Calculations on the aqueous conversion of [Ta(H3SiO4)(OH)4(H2O)] (distorted octahedral, singlet, ligand bound by 1 O, protonated at O ×3) to [Ta(H3SiO4)(OH)4] (trigonal bipyramidal, singlet, ligand bound by 1 O, protonated at O ×3) (balanced by liquid water; ligand, in any protonation state: silicate) with ωB97M-V/SMD//B3LYP-D4 with no outer waters (remark: not checked against measurements) yield a Gibbs energy change under standard-state conditions at 25 °C of 19.9 kJ mol⁻¹.
Calculations on the reaction Al(CH3CH(CH2)CH3)2Cl* → Al(CH3CH(CH2)CH3)Cl* + CH3CH(CH2)CH3* on Al-terminated θ-CuAl2(001) with RPBE//rev-vdW-DF2 (remark: this method puts whole depositions too far uphill) yield a ΔE of reaction with adsorbates at infinite separation of -0.31 eV.
With r2SCAN on HSE06 geometries, we obtain for a germanium-on-aluminum substitution in w-AlN (charge 0, spin 1/2, about Cs symmetry, nucleus: Al with 4 N at 1.89 to 1.90 Å, 5.22 Å from the atom with the most spin, mean of 2 alike) (remark: this charge is never the stable one) an aluminum-27 nuclear quadrupole coupling eQV_zz/h of 1.81 MHz and a Voronoi spin population of the atom of 0.003 electrons.
With LAK ΔSCF on r2SCAN geometries, we obtain for a Ga atom (neighbours O at 1.83, 1.86 and 1.86 Å; H at 1.61 Å; nearest metal Zn at 2.85 Å; 1.61 Å from the defect) at an O vacancy holding one H (charge -1; as H on metal; the missing O was bonded to 1 Ga and 2 Zn; nearest metals Ga at 1.8 Å, Zn at 2.0 Å, Zn at 2.7 Å, Ga at 3.0 Å and Ga at 3.3 Å) in amorphous InGaZnO$_4$ generated with a cooling rate of 3 K/ps (remark: not checked against measurements; a learned potential made the glass; metals trap two of the electrons, and in HSE06 such forms are almost never as stable as charge +1; includes a lasting rearrangement of the glass; without the cell's charged background, about 0.2 eV higher per unit of positive charge) a ΔE$_B$(Ga 2p) with respect to the pristine-film Ga average of 0.14 eV.
Calculations on missing O atom near the interface of amorphous HfO$_2$ with amorphous In$_3$GaZn$_2$O$_8$ (at a depth of 5.5 Å in amorphous In$_3$GaZn$_2$O$_8$ from interface 2, with 1 Ga, 1 In and 1 Zn nearest neighbors) with TASK (remark: one site in one model; a metastable level in HSE06; the glass itself may hold the carrier; a nearby site is lower; a lower state of another sort isn't counted; not converged with the cell's size; a lower structure may be missing; the same calculation in HSE06 missed its lab check) yield an E$_t$ − E$_v$ (+2/+1), a-In$_3$GaZn$_2$O$_8$ of 2.04 eV.
Calculations on single-layer InSe on top of polar single-layer α-In$_2$Se$_3$ (1×1 overlayer on a 1×1 polar layer strained to match it, going from the state polarized away from InSe to the state polarized toward it) with HSE06-D3(BJ) on r2SCAN+rVV10 geometries (remark: not checked against measurements) yield a ΔE/A of 1.09 meV/Å^2 and a change in the electrostatic potential step ΔV (vacuum above minus vacuum below) of 2.746 V.
With LAK + Landauer transport, we obtain for Zn at the Σ3 (111)[1-10] symmetric tilt grain boundary in bcc Mo (substituting for Mo, 1.45 solute atoms per nm²) (remark: the same calculation in r2SCAN missed its lab check on pure metals' clean boundaries; may not be converged) a change in specific resistance relative to the clean grain boundary of 0.054 fΩ m², an ASR (area-specific resistance) of 0.861 fΩ m², an average probability of electron reflection of 50.0 % and a Landauer–Büttiker conductance per unit area of 0.5806 ×10¹⁵ S/m².
With DFT (PBEsol), we obtain for Ga-doped layered hexagonal Al$_{0.75}$Sc$_{0.25}$N (16.7% of cation sites, layers held flat) (on a wurtzite-phase (0001) template at -1% epitaxial strain, single quasirandom Al$_{28}$Sc$_{12}$Ga$_8$N$_{48}$ supercell) (remark: not checked against measurements) a cell parameter a of 3.200 Å and a c-axis lattice parameter of 4.603 Å.